Simulation summary

Q: What does r²SCAN+rVV10 give for Cs2Ge2Se5 in I-42m, no. 121?
A: The hole effective mass in the lightest direction is 0.91 m₀, the hole effective mass in the heaviest direction is 1.31 m₀, the depth of the highest opposite-spin valence state below the valence band maximum is 0.00 eV and the energy separation between the highest and second-highest valence bands at the VBM k-point is 0.33 eV.

Q: What does r²SCAN+rVV10 give for LiGaSe2 in I-42d?
A: The hole effective mass in the lightest direction is 0.56 m₀, the hole effective mass in the heaviest direction is 0.89 m₀, the depth of the highest opposite-spin valence state below the valence band maximum is 0.00 eV and the energy separation between the highest and second-highest valence bands at the VBM k-point is 0.20 eV.